Computed values

Pd8Ga2Ge (Immm), (010) surface, 10.5 Å film; HSEsol; calculated energy gap 0.0 eV
dimagnesium titanate (P$\bar{1}$); GGA-PBEsol; calculated energy gap 2.7 eV
Ta$_2$MoFe(110) slab (Fm$\bar{3}$m), 8.8 Å film; r²SCAN; mean nearest-neighbour distance 2.608 angstrom; vertical distance between the film's topmost and bottommost nuclei 6.611 angstrom; shortest nearest-neighbor distance 2.516 angstrom
anticotunnite lithia, point defect Pd$_{Li}$ (3-fold site), 6.25% Pd; MGGAC; calculated gap between the highest occupied and lowest unoccupied levels 1.614 eV